In2SbTe (No. 123) by DFT (r2SCAN) → volume 29.0 Å³ per atom
Ti3TaAl2C2 (No. 156) by DFT (r2SCAN) → mean ε2 of the transitions between bands from 800 to 2500 nm 27.9, mean absorption of a small sphere in water from 700 to 1350 nm 6.1 μm² per μm³, mean absorption of a small sphere in water from 400 to 700 nm 12.4 μm² per μm³
Sc5Zr5Ga6 (Amm2) by DFT (r2SCAN) → formation energy -0.58 eV per atom
YSe2 (C2/m) by DFT (r2SCAN) → formation energy -1.77 eV per atom